First-principles data

| Crystal | Space group | System | Functional | Remark | κ_ph (T = 300 K, n_def = 1 × 10²¹ cm⁻³) [W/(m K)] |
|---|---|---|---|---|---|
| 3C-SiC | F-43m | Fe on C's site, neutral, Fe relaxed off the site, like an interstitial beside a vacancy | r2SCAN + T-matrix and Boltzmann transport | this method missed its lab check; may not be converged in the phonon mesh; rough, as it's largely extrapolated to long waves | 66.7 |